Calculated properties

formula  space group  case  method  remark  result
BiPO4  P21/m  Pb on Bi's site, in the growth that favours it most  r2SCAN with HSE06 band edges  -  formation energy with Fermi level at valence band top (charge +1) 0.48 eV
AgCd₂AlO₄  I-42m, no. 121  cadmium-on-silver antisite (Cd_Ag), in equilibrium with the competing phases the host would decompose into  r2SCAN with HSE06 band edges  further charges may be stable; Its formation energy is below zero at every Fermi level, so either the crystal takes up this defect in bulk, or a competing phase that would limit it isn't listed  formation energy with Fermi level at valence band top (charge 0) -0.21 eV
stibioclaudetite (SbAsO₃)  -  substitutional vanadium impurity at the arsenic site, at the allowed chemical potentials that minimize its formation energy  r2SCAN+rVV10 with HSE06 band edges  -  formation energy with Fermi level at valence band top (charge +2) -1.08 eV; formation energy with Fermi level at valence band top (charge +1) 0.26 eV
Rb₅LiO₂Te  P4/mmm, no. 123  substitutional fluorine impurity at the oxygen site (F_O), at the allowed chemical potentials that minimize its formation energy  r2SCAN+rVV10 with HSE06 band edges  further charges may be stable  formation energy with Fermi level at valence band top (charge +1) -0.99 eV; formation energy with Fermi level at valence band top (charge 0) 0.86 eV
Ba₂PtZrO₆  Fm-3m, no. 225  substitutional niobium impurity at the zirconium site (Nb_Zr), at the allowed chemical potentials that minimize its formation energy  r2SCAN with HSE06 band edges  further charges may be stable  formation energy with Fermi level at valence band top (charge +1) -1.14 eV; formation energy with Fermi level at valence band top (charge 0) 1.23 eV
tetradymite-type Bi₂Te₂Se  R-3m, no. 166  substitutional manganese impurity at the bismuth site (Mn_Bi), at the allowed chemical potentials that minimize its formation energy  r2SCAN+rVV10 with HSE06 band edges  -  formation energy with Fermi level at valence band top (charge +1) 0.80 eV; formation energy with Fermi level at valence band top (charge 0) 0.85 eV; formation energy with Fermi level at valence band top (charge -1) 0.96 eV
LiBa₂ReN₄  P2₁/m, no. 11  substitutional manganese impurity at the lithium site (Mn_Li), at the allowed chemical potentials that minimize its formation energy  r2SCAN with HSE06 band edges  further charges may be stable  formation energy with Fermi level at valence band top (charge 0) 0.57 eV
rutile SnO₂  -  substitutional chlorine impurity at the oxygen site (Cl_O), at the allowed chemical potentials that minimize its formation energy  r2SCAN with HSE06 band edges  further charges may be stable  formation energy with Fermi level at valence band top (charge +1) -0.15 eV
monoclinic HfMo₂O₈  C2/c, no. 15  substitutional iron impurity at the hafnium site (Fe_Hf), at the allowed chemical potentials that minimize its formation energy  r2SCAN with HSE06 band edges  -  formation energy with Fermi level at valence band top (charge +2) 1.02 eV; formation energy with Fermi level at valence band top (charge +1) 1.85 eV; formation energy with Fermi level at valence band top (charge 0) 2.81 eV; formation energy with Fermi level at valence band top (charge -1) 4.03 eV; formation energy with Fermi level at valence band top (charge -2) 7.84 eV
Ba₄AgAuO₆  Cmcm, no. 63  substitutional fluorine impurity at the oxygen site (F_O), 8g site at (0.16, 0.4, 0.25), under growth conditions most favorable to the defect  r2SCAN with HSE06 band edges  further charges may be stable  formation energy with Fermi level at valence band top (charge +1) -0.24 eV
2H-WS₂  P6₃/mmc, no. 194  tungsten-site vacancy (V_W), at the allowed chemical potentials that minimize its formation energy  r2SCAN+rVV10 with HSE06 band edges  -  formation energy with Fermi level at valence band top (charge -2) 5.42 eV; formation energy with Fermi level at valence band top (charge -3) 7.01 eV; formation energy with Fermi level at valence band top (charge -4) 9.06 eV
SrHfO₃  Pnma, no. 62  substitutional aluminum impurity at the hafnium site (Al_Hf), at the allowed chemical potentials that minimize its formation energy  r2SCAN with HSE06 band edges  -  formation energy with Fermi level at valence band top (charge +2) 0.04 eV; formation energy with Fermi level at valence band top (charge 0) 1.71 eV; formation energy with Fermi level at valence band top (charge -1) 2.80 eV
CdZnO2  Pna21  Pr on Cd's site, in the growth that favours it most  r2SCAN with HSE06 band edges  further charges may be stable  formation energy with Fermi level at valence band top (charge 0) -0.07 eV
Zn₂VN₃  Cmc2₁, no. 36  nitrogen-site vacancy (v_N), 8b position, fractional coordinates 0.15, 0.18, 0.39, equilibrated with the material's decomposition products  r2SCAN with HSE06 band edges  -  formation energy with Fermi level at valence band top (charge -1) 4.13 eV
YSc₃Se₆  P2₁/m, no. 11  yttrium interstitial (Yᵢ), at the allowed chemical potentials that minimize its formation energy  r2SCAN with HSE06 band edges  further charges may be stable  formation energy with Fermi level at valence band top (charge +3) -2.57 eV
Sr2Bi2O5  P21/m  interstitial Sr, in the growth that favours it most  r2SCAN with HSE06 band edges  further charges may be stable  formation energy with Fermi level at valence band top (charge +2) -1.03 eV
Ba₂Zr₇O₁₆  R-3, no. 148  barium interstitial (Baᵢ), at the allowed chemical potentials that minimize its formation energy  r2SCAN with HSE06 band edges  further charges may be stable  formation energy with Fermi level at valence band top (charge +2) -1.77 eV; formation energy with Fermi level at valence band top (charge +1) 2.32 eV
orthorhombic SrSnO₃  Pnma, no. 62  tin interstitial (Snᵢ), at the allowed chemical potentials that minimize its formation energy  r2SCAN with HSE06 band edges  further charges may be stable  formation energy with Fermi level at valence band top (charge +3) -1.35 eV; formation energy with Fermi level at valence band top (charge +2) 0.69 eV
Zr₃O₃N₂  Cmcm, no. 63  substitutional niobium impurity at the zirconium site (Nb_Zr), 8f site at (0, 0.14, 0.56), most favorable growth conditions for the defect  r2SCAN with HSE06 band edges  further charges may be stable  formation energy with Fermi level at valence band top (charge +1) -1.70 eV; formation energy with Fermi level at valence band top (charge 0) 1.66 eV; formation energy with Fermi level at valence band top (charge -1) 5.23 eV; formation energy with Fermi level at valence band top (charge -2) 9.24 eV; formation energy with Fermi level at valence band top (charge -3) 13.23 eV
Sr2CaO3  P-3m1  Fe on Ca's site, in the growth that favours it most  r2SCAN with HSE06 band edges  -  formation energy with Fermi level at valence band top (charge +3) -2.40 eV
Hf3TiO8  I-42m  Nb on Hf's site, site 4d at 0 0.5 0.25, in the growth that favours it most  r2SCAN with HSE06 band edges  further charges may be stable  formation energy with Fermi level at valence band top (charge +1) -3.49 eV; formation energy with Fermi level at valence band top (charge 0) 0.58 eV; formation energy with Fermi level at valence band top (charge -1) 5.05 eV
BaZn₂(PO₄)₂  P2₁/c, no. 14  zinc-on-barium antisite (Zn_Ba), at the allowed chemical potentials that minimize its formation energy  r2SCAN with HSE06 band edges  -  formation energy with Fermi level at valence band top (charge +1) 0.00 eV
TiGeO4  P21/c  Cl on O's site, site 4e at 0.35 0.7 0.66, in the growth that favours it most  r2SCAN with HSE06 band edges  further charges may be stable  formation energy with Fermi level at valence band top (charge +1) -0.15 eV
spinel ZnIn2O4  Fd-3m  interstitial O, in the growth that favours it most  r2SCAN with HSE06 band edges  -  formation energy with Fermi level at valence band top (charge +2) 1.19 eV
BaTe₂O₆  Cmcm, no. 63  substitutional chlorine impurity at the oxygen site (Cl_O), 4c site (0, 0.73, 0.25), most favorable growth conditions for this defect  r2SCAN with HSE06 band edges  -  formation energy with Fermi level at valence band top (charge +1) -0.84 eV
Bi₆Ti₃TeO₁₈  P1, no. 1  substitutional niobium impurity at the titanium site (Nb_Ti), 1a (0.36, 0.04, 0.78), allowed μ_i giving the lowest defect ΔH_f  r2SCAN with HSE06 band edges  further charges may be stable  formation energy with Fermi level at valence band top (charge +1) -1.95 eV
ordered W₀.₅Mo₀.₅Se₂  P-6m2, no. 187  molybdenum interstitial (Moᵢ), at the allowed chemical potentials that minimize its formation energy  r2SCAN+rVV10 with HSE06 band edges  -  formation energy with Fermi level at valence band top (charge 0) 5.35 eV
Mg₂Mo₃O₈  P6₃mc, no. 186  substitutional rhenium impurity at the molybdenum site (Re_Mo), at the allowed chemical potentials that minimize its formation energy  r2SCAN with HSE06 band edges  further charges may be stable  formation energy with Fermi level at valence band top (charge +1) -1.55 eV; formation energy with Fermi level at valence band top (charge 0) 0.14 eV
Sr₅Ge₂N₆  C2/c, no. 15  substitutional sulfur impurity at the nitrogen site (S_N), 8f site at (0.22, 0.07, 0.44), in equilibrium with the host's decomposition products  r2SCAN with HSE06 band edges  -  formation energy with Fermi level at valence band top (charge +1) 0.42 eV
tetragonal scheelite BiVO₄  -  vanadium-site vacancy (v_V), at the allowed chemical potentials that minimize its formation energy  r2SCAN with HSE06 band edges  -  formation energy with Fermi level at valence band top (charge +1) 4.02 eV
CaH₂P₂O₇  C2/c, no. 15  hydrogen interstitial (Hᵢ), at the allowed chemical potentials that minimize its formation energy  r2SCAN with HSE06 band edges  -  formation energy with Fermi level at valence band top (charge -1) 6.11 eV
ordered In₀.₅Ga₀.₅N  I-42d, no. 122  gallium interstitial (Gaᵢ), in equilibrium with the competing phases the host would decompose into  r2SCAN with HSE06 band edges  further charges may be stable  formation energy with Fermi level at valence band top (charge +3) 0.47 eV